Mg₂Zn₃Ga₃ in #47 / r²SCAN / volume per atom 16.6 Å3/atom